1. [Pd(C<sub>3</sub>H<sub>4</sub>N<sub>2</sub>)<sub>2</sub>(H<sub>2</sub>O)<sub>2</sub>]²⁺ complex in water, square planar, singlet, ligand bound by 2 ring N, protonated at ring N ×2; ligand, in any protonation state: pyrazole: ωB97M-V/SMD//B3LYP-D4 with no outer waters net atomic charge of palladium from intrinsic atomic orbitals 0.98 e, mean intrinsic atomic orbital charge per pyrazole ligand 0.32 e, mean IAO charge of the aqua ligands 0.19 e, max q<sub>IAO</sub>(H) 0.453 e